The (010) surface plane of SnZnO₂ (space group Pm, no. 6) (8.5 Å thin film) was studied in DFT-PBEsol, where its electron affinity equals 3.32 eV. A sheet of SnTeS₄ (space group P2/m, no. 10) (2-layer-thick film) was studied in DFT (LDA), where its electron affinity equals 5.40 eV. Within DFT-HSE06, the (11-20) surface plane of Ba₂AuO₂I (space group R-3m, no. 166) (10.8 Å thin film) is found to have an electron affinity of 1.59 eV. The (010) surface of Ba2SrWO6 (space group C2/m) (12.0 Å film) was studied in DFT-r2SCAN, where its electron affinity equals 1.85 eV. Within r2SCAN+D3(BJ), the (101) surface plane of Ba₅O₄ (space group I4/m, no. 87) (9.3 Å thin film) is found to have an electron affinity of 2.39 eV. The (100) surface of Li2SrAsH (space group Cmcm) (8.4 Å film) was studied in DFT (LDA), where its electron affinity equals 2.58 eV. The (110) surface plane of RbKCl₂ (space group Fm-3m, no. 225) (5.4 Å thin film) was studied in DFT-r2SCAN, where its electron affinity equals 0.81 eV. Within DFT (LDA), the (010) surface of Mg2ZnO3 (space group Ama2) (11.9 Å film) is found to have an electron affinity of 3.84 eV. A sheet of NiBi2F8 (space group C2/m) (1 layer) was studied in BEEF-vdW (remark: not the ground state), where its electron affinity equals 6.35 eV. Within HSEsol, Mo substituting for W (next to 2 Se and 4 Te) in a sheet of W2SeTe3 (1 in 12) (remark: doubtful) is found to have an electron affinity of 3.78 eV. Within BEEF-vdW, the (11-20) surface plane of Ga₄AlN₂As₃ (space group R3m, no. 160) (3.7 Å thin film) is found to have an electron affinity of 3.65 eV. Within HISS, a (100) film of BaMgAsF (about 11 Å thick (on the ordered crystal's own axes), with Sb for the outermost As) is found to have an electron affinity of 2.51 eV. Within rVV10, a sheet of YInI₆ (space group C2, no. 5) (3-layer-thick film) is found to have an electron affinity of 5.06 eV. The (110) surface of Ag3TeSe4 (space group Pmn21) (11.0 Å film) was studied in mBEEF, where its electron affinity equals 5.30 eV. The (010) surface of NaLiTe (space group Pnma) (9.1 Å film) was studied in DFT (LDA), where its electron affinity equals 2.70 eV. A sheet of W2S3Se (space group Pc) (2 layers) was studied in rVV10 (remark: doubtful), where its electron affinity equals 3.76 eV.